Simulation summary

Crystal; Case; Theory; Remark; Size of the quadrupole coupling C_Q of ⁷¹Ga (mean over 11 sites where that is Ga) [MHz]; Size of the quadrupole coupling C_Q of ⁷¹Ga (lowest of 11 sites where that is Ga) [MHz]; Size of the quadrupole coupling C_Q of ⁷¹Ga (highest of 11 sites where that is Ga) [MHz]; Scatter (1σ) of the size of the quadrupole coupling C_Q of ⁷¹Ga (over 11 sites where that is Ga) [MHz]; Size of the quadrupole coupling C_Q of ⁷¹Ga (mean over the 4 sites where it's bonded to 3 O) [MHz]; Size of the quadrupole coupling C_Q of ⁷¹Ga (mean over the 5 sites where it's bonded to 4 O) [MHz]
amorphous phase of InGaZnO4 (3 K/ps quench); metal atom (of those within 4 Å) whose 1s level changes most at an O vacancy (charge +2); DFT (r2SCAN); "such values missed their lab check; a learned potential made the glass; some sites aren't minima in HSE06; most sites include a lasting rearrangement of the glass"; 39.1; 10.5; 65.8; 20.1; 62.8; 24.7